Formula, Case, Theory, Remark, Result
MoO2Br2* → MoO2Br* + Br* on Mo(321) precovered with 16.2 B/nm², supercell area of 1.11 nm², harmonic transition-state theory on optB88-vdW//rev-vdW-DF2, "the same calculation in rev-vdW-DF2 missed its lab check on clean surfaces' barriers; it may split as it lands; the search may have missed a lower arrangement of the layer; may be too fast, as any rise to the separated fragments isn't counted", "log10(k1/s⁻¹), forward step, T = 200 °C 8.8; log10(k1/s⁻¹), forward step, T = 300 °C 9.4; log10(k1/s⁻¹), forward step, T = 400 °C 9.9"
surface reaction CH3CH2CH2C* → CH3CH2CHC* + H* over θ-CuAl2(101) (Al/Cu termination), -, harmonic transition-state theory on optB88-vdW//rev-vdW-DF2, the same calculation in rev-vdW-DF2 missed its lab check on barriers, "log10(k1/s⁻¹), forward step, T = 200 °C 3.6; log10(k1/s⁻¹), forward step, T = 300 °C 5.2; log10(k1/s⁻¹), forward step, T = 400 °C 6.4; log10 of the reverse rate constant in s⁻¹ at 300 °C, per site at unit coverages 3.8"
"CH3CH2CHC* → CH3CHCHC* + H* step on the (001) face of Al/Cu-terminated η2-CuAl, indexed with b < c < a", -, harmonic transition-state theory on RPBE//rev-vdW-DF2, -, "log10(k1/s⁻¹), forward step, T = 200 °C 1.2; log10(k1/s⁻¹), forward step, T = 300 °C 3.2; log10(k1/s⁻¹), forward step, T = 400 °C 4.6; log10 of the reverse rate constant in s⁻¹ at 300 °C, per site at unit coverages 4.1"
the reaction Hf(NH3)F4* → HfF4* + NH3* on Hf/N-terminated HfN(100), -, harmonic transition-state theory on r2SCAN+rVV10//rev-vdW-DF2, the same calculation in rev-vdW-DF2 missed its lab check on barriers, "log10(k1/s⁻¹), forward step, T = 200 °C 2.3; log10(k1/s⁻¹), forward step, T = 300 °C 4.2; log10(k1/s⁻¹), forward step, T = 400 °C 5.5; log10 of the reverse rate constant in s⁻¹ at 300 °C, per site at unit coverages 4.9"